formula, symmetry, system, theory, remark, result
Ca3TaN3, Cmcm, "(001) surface, 12.7 Å film", HISS, -, calculated Eg^dir 0.793 eV
Na6MgSn2, C2/m, "(001) surface, 9.2 Å film", HSE, -, VBM depth below vacuum 2.9 eV
trigonal U3Fe2PtGa3, No. 143, "substitutional Cu impurity at the Fe site (next to 6 Ga and 3 U), 1/6 substitution", r²SCAN, doubtful, density of electronic states g(E) within roughly 0.4 eV on either side of the Fermi level 1.060 states/eV per atom; spin polarization near the Fermi level 20.92 %; net spin magnetization integrated over the cell 4.502 μB; largest local magnetic moment (spin contribution) 2.104 μB
La3SnO3, C2/m, "Ga substituting for Sn, 1 in 4", GAM, "doubtful: the average over energy may be far from the value at the Fermi level itself, and can even change the other way", density of electronic states g(E) within roughly 0.4 eV on either side of the Fermi level 0.295 states/eV per atom
BaSn2O3, C2/c, "(110) surface, 15.0 Å film", r²SCAN, -, surface formation energy 0.5 J m-2
monoclinic Sc5TiAs6, No. 12, "neutral vacant As site (site 1 of 2), periodic cell with 36 atoms", r²SCAN, -, "avg. 1NN radial relaxation around the defect (+ outward, − inward) 0.081 Å; maximum change in position of a host atom 0.163 Å"
tetragonal Zr4TiC5, No. 139, "(110) face, 9.2 Å thick", r²SCAN, -, vacuum work function 4.0 eV
CoPd, -, "slab model of the (0001) surface, ≈8-Å-thick layer, film plane {111} in the underlying cubic frame", rMS-RPBEl, -, net spin moment 1.1 μ_B/atom
FePtNi2, I4/mmm, "(100) surface, 5.5 Å film", BEEF-vdW, -, density of electronic states g(E) within roughly 0.2 eV on either side of the Fermi level 1.109 states/eV per atom; spin polarization near the Fermi level -67.16 %; largest local magnetic moment (spin contribution) 3.094 μB
trigonal HfTiSi, No. 157, "neutral vacant Si site (next to 6 Hf and 3 Ti), periodic cell with 27 atoms", HSE, -, density of electronic states g(E) within roughly 0.4 eV on either side of the Fermi level 0.442 states/eV per atom
CrCo3, -, "slab model of the (0001) surface, approx. thickness 8 Å, Fe instead of the outermost Co", GGA-PBEsol, doubtful, calculated Eg 0.0 eV
monoclinic La2ScInO6, No. 14, "substitutional Pb impurity at the In site, 1/4 substitution", GGA-PBEsol, -, net spin magnetization integrated over the cell 0.972 μB; largest local magnetic moment (spin contribution) 0.142 μB